DFT results

r²SCAN+rVV10 gives Rb2MgHf2Se6 in C2/m a hole eff. mass (b direction) of 0.41 m_0, a mh* (∥ a) of 0.48 m_0 and a hole effective mass perpendicular to the ab plane of 20 m_0.
r²SCAN+U shifted to the HSE06 gap predicts that Li5WBr8 in Cmmm has a long-wavelength refractive index of 1.98, an electronic part of the relative permittivity (εel) of 3.93, a refractive index at 589 nm of 2.05, a birefringence in the long-wavelength limit of 0.012, a birefringence at 589 nm of 0.014 and an Abbe coefficient of 20.
r²SCAN+SOC gives C12H11CdCl2N5O3 in P-1 a valence-band spin splitting Δv of 0.00 meV, a valence-band spin-splitting constant of 0.00 eV Å, a spin splitting of the conduction band of 0.00 meV and a coefficient α of the linear-in-k spin splitting in the conduction band of 0.00 eV Å.
r²SCAN+U predicts that PaNp2O6 in Immm has a NN Pa–O separation of 2.29 Å and a NN Np–O separation of 2.38 Å.
r²SCAN+rVV10 shifted to the HSE06 gap gives C4H8F4O2Te in C2/c a long-wavelength refractive index of 1.62, an electronic part of the relative permittivity (εel) of 2.63, a refractive index at 589 nm of 1.64, a birefringence in the long-wavelength limit of 0.057, a birefringence at 589 nm of 0.066 and an Abbe coefficient of 47.
r²SCAN predicts that La2Pd5Zn12 in R-3m has a cell volume per atom of 16.7 A^3/atom.
r²SCAN gives Y3MgPt12 in P4/mmm a C11 of 266 GPa, a C12 of 152 GPa, a C13 of 153 GPa, a C33 of 265 GPa, a C44 of 90.3 GPa and a C66 of 88.9 GPa.
r²SCAN gives MgVNi2 in P4/mmm a R at λ = 450 nm of 53 %, a R at λ = 550 nm of 54 %, a R at λ = 633 nm of 52 % and a R at λ = 650 nm of 52 %.